Simulation summary

Compound, Symmetry, System, Theory, Lattice constant a [Å], Cell length b [Å], Lattice parameter c [Å], D_calc [g/cm3], Mean nearest-neighbor separation [Å], Shortest Ni–X distance (X in the first shell) [Å]
intermetallic Fe3PtNi4, "Pmmm, #47", uniaxial [100] strain of -1%, DFT-PBEsol, 2.529, 5.037, 7.145, 10.90, 2.487, 2.473